{"compound": "AlC₃GeNSn₂", "space_group": "Pm", "method": "DFT-LDA", "energy of mixing ΔE_mix (reference states: AlSn₃C₃N and AlGe₃C₃N, both in space group Pm) [meV atom⁻¹]": 0.971}